Simulation summary

With r²SCAN, we obtain for LiSn₂F₉ (P-3c1) a shear elastic modulus of 26 GPa and a Young's modulus of elasticity of 57 GPa.